compound; symmetry; functional; result
Ag2HfVO5; Pbcn; r2SCAN+U; total magnetic moment per atom 0.00 μ_B/atom
lutetium copper oxide (LuCu7O12); Im-3; r2SCAN; "volumetric mass density 7.19 g/cm3; energy relative to competing phases 40 meV per atom; cohesive energy 4.30 eV/atom"